crystal & symmetry & case & theory & result \\
\hline
MnCoAs₂P₂ & P2/m & superlattice, 1/1 stacking & DFT-PBEsol & volumetric mass density 6.529 g/cm3; average nearest-neighbor distance 2.295 Å; unit-cell parameter a 5.116 Å; cell length b 2.794 Å; lattice parameter c 5.796 Å; lattice parameter β (conventional cell) 91.51 ° \\
InGaAl₂N₄ & P3m1 & superlattice, 2/2 stacking & DFT (LDA) & volumetric mass density 5.255 g/cm3; average nearest-neighbor distance 1.916 Å; unit-cell parameter a 3.200 Å; lattice parameter c 20.99 Å; mean separation ⟨d⟩ between gallium and its 4 closest neighbors 1.949 Å; mean separation ⟨d⟩ between indium and its 4 closest neighbors 2.084 Å \\
SrGaSi & Pmna & superlattice, 2/2 stacking & DFT-r2SCAN & volumetric mass density 4.312 g/cm3; average nearest-neighbor distance 2.688 Å; unit-cell parameter a 4.467 Å; cell length b 8.775 Å; lattice parameter c 14.57 Å; mean separation ⟨d⟩ between silicon and its 3 closest neighbors 2.487 Å \\
NbVO4 & Pmn21 & 2 + 2 superlattice & DFT-PBEsol & volumetric mass density 5.311 g/cm3; average nearest-neighbor distance 1.924 Å; unit-cell parameter a 2.970 Å; cell length b 9.367 Å; lattice parameter c 4.672 Å; mean separation ⟨d⟩ between vanadium and its 6 closest neighbors 1.974 Å \\
Pt2NiPdSi4 & Pm & 2 + 2 superlattice & DFT-PBE & volumetric mass density 9.544 g/cm3; average nearest-neighbor distance 2.390 Å; unit-cell parameter a 5.978 Å; cell length b 3.514 Å; lattice parameter c 11.06 Å; lattice parameter β (conventional cell) 90.15 ° \\
Y₂AlN₃ & Immm & - & DFT-PBE & volumetric mass density 5.301 g/cm3; average nearest-neighbor distance 2.243 Å; unit-cell parameter a 3.266 Å; cell length b 4.835 Å; lattice parameter c 9.793 Å; mean separation ⟨d⟩ between aluminum and its 6 closest neighbors 2.261 Å \\
Al₂SbAs & Pca2₁ & superlattice, 2/2 stacking & DFT-PBE & volumetric mass density 3.911 g/cm3; average nearest-neighbor distance 2.538 Å; unit-cell parameter a 7.280 Å; cell length b 8.449 Å; lattice parameter c 6.921 Å; mean separation ⟨d⟩ between antimony and its 4 closest neighbors 2.675 Å \\
InGaN₂ & I4̄2d & - & DFT-PBE & volumetric mass density 6.410 g/cm3; average nearest-neighbor distance 2.031 Å; unit-cell parameter a 4.820 Å; lattice parameter c 9.480 Å; mean separation ⟨d⟩ between gallium and its 4 closest neighbors 1.981 Å \\
Sc₂TaVAl₂As₂ & Pm & superlattice, 2/2 stacking & DFT-PBEsol & volumetric mass density 6.526 g/cm3; average nearest-neighbor distance 2.583 Å; unit-cell parameter a 5.213 Å; cell length b 3.762 Å; lattice parameter c 13.64 Å; lattice parameter β (conventional cell) 90.01 ° \\
Ag₅CuInSn & Pmm2 & superlattice, 1/1 stacking & DFT-PBE & volumetric mass density 9.409 g/cm3; average nearest-neighbor distance 2.917 Å; unit-cell parameter a 4.732 Å; cell length b 5.995 Å; lattice parameter c 5.203 Å; mean separation ⟨d⟩ between tin and its 12 closest neighbors 2.966 Å \\
Mg2Zn2S3Se & Cm & 4 + 4 superlattice & DFT-r2SCAN & volumetric mass density 3.374 g/cm3; average nearest-neighbor distance 2.391 Å; unit-cell parameter a 13.08 Å; cell length b 3.943 Å; lattice parameter c 13.73 Å; lattice parameter β (conventional cell) 99.86 ° \\
ZrTiGe₂ & Amm2 & - & DFT-PBE & volumetric mass density 6.623 g/cm3; average nearest-neighbor distance 2.670 Å; unit-cell parameter a 7.552 Å; cell length b 3.861 Å; lattice parameter c 4.890 Å; mean separation ⟨d⟩ between zirconium and its 12 closest neighbors 3.014 Å \\
Ba₂Sr₂TeSe₃ & P4mm & superlattice, 2/2 stacking & DFT-PBE & volumetric mass density 4.674 g/cm3; average nearest-neighbor distance 3.225 Å; unit-cell parameter a 6.623 Å; lattice parameter c 13.19 Å; mean separation ⟨d⟩ between barium and its 6 closest neighbors 3.336 Å; mean separation ⟨d⟩ between strontium and its 6 closest neighbors 3.278 Å \\
LiCuTa₂O₆ & R32 & superlattice, 1/1 stacking & DFT-PBEsol & volumetric mass density 8.166 g/cm3; average nearest-neighbor distance 1.969 Å; unit-cell parameter a 5.173 Å; lattice parameter c 13.91 Å; mean separation ⟨d⟩ between lithium and its 3 closest neighbors 1.950 Å; mean separation ⟨d⟩ between copper and its 3 closest neighbors 1.981 Å \\
Mg₂Pt₂TlHgSi₂ & P3m1 & superlattice, 1/1 stacking & DFT-PBE & volumetric mass density 8.967 g/cm3; average nearest-neighbor distance 2.668 Å; unit-cell parameter a 4.199 Å; lattice parameter c 10.91 Å; mean separation ⟨d⟩ between mercury and its 11 closest neighbors 2.957 Å; mean separation ⟨d⟩ between thallium and its 11 closest neighbors 3.434 Å \\
Hg₂Zn₂SeSTe₂ & P3m1 & superlattice, 2/2 stacking & DFT-PBEsol & volumetric mass density 6.779 g/cm3; average nearest-neighbor distance 2.501 Å; unit-cell parameter a 4.267 Å; lattice parameter c 27.90 Å; mean separation ⟨d⟩ between selenium and its 4 closest neighbors 2.603 Å; mean separation ⟨d⟩ between sulfur and its 4 closest neighbors 2.528 Å \\